We ran PBEsol on Al$_{5}$Mn(10$\bar{1}$0) (space group No. 182) (8.2 Å film) (remark: doubtful) and found that its mean density of states in a window of roughly ±0.2 eV centred on E$_{F}$ is 0.623 states/eV per atom. We ran PBEsol on AlNi$_{2}$Nb(110) (space group No. 123) (17.6 Å film) and found that its mean density of states in a window of roughly ±0.2 eV centred on E$_{F}$ is 0.666 states/eV per atom. We ran LDA on ScHCl (space group No. 166) and found that its mean density of states in a window of roughly ±0.2 eV centred on E$_{F}$ is 0.210 states/eV per atom. When V6Mo (space group C2/m) is calculated with LDA, the mean density of states in a window of roughly ±0.2 eV centred on E$_{F}$ is 1.505 states/eV per atom. We ran optPBE-vdW on the (11-20) surface of RuB (space group P-6m2) (8.5 Å film) and found that its mean density of states in a window of roughly ±0.2 eV centred on E$_{F}$ is 0.523 states/eV per atom. We ran r2SCAN on Ni$_{8}$Pt$_{2}$Fe(100) (space group No. 12) (18.5 Å film) and found that its mean density of states in a window of roughly ±0.2 eV centred on E$_{F}$ is 0.841 states/eV per atom, its electron spin polarization in an energy window around E$_{F}$ is -63.83 % and its maximum spin magnetic moment on a single atom is 3.199 μ_B. When Mo$_{5}$W$_{4}$Ta(101) (space group No. 123) (12.4 Å film) is calculated with r2SCAN (remark: doubtful), the mean density of states in a window of roughly ±0.2 eV centred on E$_{F}$ is 0.653 states/eV per atom. When a (101) film of Ta4GeSi (about 8 Å thick) is calculated with PBEsol, the mean density of states in a window of roughly ±0.2 eV centred on E$_{F}$ is 0.821 states/eV per atom. When Al$_{2}$CuNi$_{3}$(100) (space group No. 65) (3.5 Å film) is calculated with r2SCAN, the mean density of states in a window of roughly ±0.2 eV centred on E$_{F}$ is 0.704 states/eV per atom. When a (101)-oriented film of Bi$_{2}$Ti (about 9 Å thick) is calculated with r2SCAN, the mean density of states in a window of roughly ±0.2 eV centred on E$_{F}$ is 0.701 states/eV per atom. We ran PBEsol on Al$_{7}$Zn$_{2}$(10$\bar{1}$0) (space group No. 162) (16.9 Å film) (remark: doubtful) and found that its mean density of states in a window of roughly ±0.2 eV centred on E$_{F}$ is 0.386 states/eV per atom. We ran rMS-RPBEl on BiNb$_{5}$ (space group No. 65) and found that its mean density of states in a window of roughly ±0.2 eV centred on E$_{F}$ is 0.830 states/eV per atom. We ran r2SCAN on AlCr$_{4}$GeC$_{2}$(11$\bar{2}$0) (space group No. 187) (4.3 Å film) and found that its mean density of states in a window of roughly ±0.2 eV centred on E$_{F}$ is 0.434 states/eV per atom and its electron spin polarization in an energy window around E$_{F}$ is 34.42 %. We ran r2SCAN on Pd$_{8}$W(110) (space group No. 139) (17.4 Å film) and found that its mean density of states in a window of roughly ±0.2 eV centred on E$_{F}$ is 0.725 states/eV per atom. When InPtSr(10$\bar{1}$0) (space group No. 189) (19.7 Å film) is calculated with r2SCAN, the mean density of states in a window of roughly ±0.2 eV centred on E$_{F}$ is 0.519 states/eV per atom. We ran PBEsol on InRu$_{2}$Y$_{3}$(101) (space group No. 123) (9.8 Å film) and found that its mean density of states in a window of roughly ±0.2 eV centred on E$_{F}$ is 0.620 states/eV per atom. When GaAg$_{6}$Au$_{5}$(001) (space group No. 71) (11.9 Å film) is calculated with r2SCAN+SOC, the mean density of states in a window of roughly ±0.2 eV centred on E$_{F}$ is 0.301 states/eV per atom. When InTa$_{4}$(100) (space group No. 12) (6.8 Å film) is calculated with HSE06 (remark: doubtful: the cells may differ in a second way, such as a distortion that only some of them made, so their differences needn't come from the stated change), the mean density of states in a window of roughly ±0.2 eV centred on E$_{F}$ is 0.903 states/eV per atom. When the (110) surface of Co2PtNi2 (space group I4/mmm) (7.3 Å film) is calculated with HSE03 (remark: doubtful: the run may have ended in a false, metastable or unconverged electronic or spin state), the mean density of states in a window of roughly ±0.2 eV centred on E$_{F}$ is 0.225 states/eV per atom, the electron spin polarization in an energy window around E$_{F}$ is 17.83 % and the maximum spin magnetic moment on a single atom is 2.307 μ_B. When Pt$_{4}$BaB$_{4}$(001) (space group No. 87) (7.0 Å film) is calculated with HSE06 (remark: doubtful: the cells may differ in a second way, such as a distortion that only some of them made, so their differences needn't come from the stated change), the mean density of states in a window of roughly ±0.2 eV centred on E$_{F}$ is 0.130 states/eV per atom. We ran r2SCAN+SOC on InAuMg(110) (space group No. 216) (9.1 Å film) and found that its mean density of states in a window of roughly ±0.2 eV centred on E$_{F}$ is 0.361 states/eV per atom. We ran HSE06 on SrCa3Rh (space group P-1) and found that its mean density of states in a window of roughly ±0.2 eV centred on E$_{F}$ is 0.517 states/eV per atom. When a (001)-oriented film of TaZrSi (about 7 Å thick (on the ordered crystal's own axes), with Nb for the outermost Zr) is calculated with r2SCAN, the mean density of states in a window of roughly ±0.2 eV centred on E$_{F}$ is 0.467 states/eV per atom. When AuPdCa$_{2}$(110) (space group No. 225) (10.0 Å film) is calculated with r2SCAN+SOC, the mean density of states in a window of roughly ±0.2 eV centred on E$_{F}$ is 0.436 states/eV per atom. We ran PBEsol on a (001)-oriented film of Ga$_{2}$PdBa$_{2}$ (about 11 Å thick (on the ordered crystal's own axes)) and found that its mean density of states in a window of roughly ±0.2 eV centred on E$_{F}$ is 0.794 states/eV per atom. When the (110) surface of TiRu2Ge (space group Fm-3m) (4.3 Å film) is calculated with HSE06, the mean density of states in a window of roughly ±0.2 eV centred on E$_{F}$ is 0.394 states/eV per atom. When a two-dimensional (2D) nanosheet of BiPd$_{5}$Se$_{2}$ (space group No. 139) (3 layers) is calculated with r2SCAN+SOC, the mean density of states in a window of roughly ±0.2 eV centred on E$_{F}$ is 0.545 states/eV per atom. We ran LDA on MoBa$_{2}$O$_{4}$ (space group No. 139) and found that its mean density of states in a window of roughly ±0.2 eV centred on E$_{F}$ is 0.415 states/eV per atom. We ran LDA on HfTe (space group No. 187) and found that its mean density of states in a window of roughly ±0.2 eV centred on E$_{F}$ is 0.135 states/eV per atom. When SnCu$_{2}$Au$_{2}$(100) (space group No. 127) (10.4 Å film) is calculated with SG4, the mean density of states in a window of roughly ±0.2 eV centred on E$_{F}$ is 0.318 states/eV per atom. We ran optB88-vdW on RuNb$_{3}$(010) (space group No. 71) (9.0 Å film) and found that its mean density of states in a window of roughly ±0.2 eV centred on E$_{F}$ is 0.887 states/eV per atom. We ran PBEsol on the (110) surface of Nb2VMo (space group Fm-3m) (4.5 Å film) and found that its mean density of states in a window of roughly ±0.2 eV centred on E$_{F}$ is 1.589 states/eV per atom.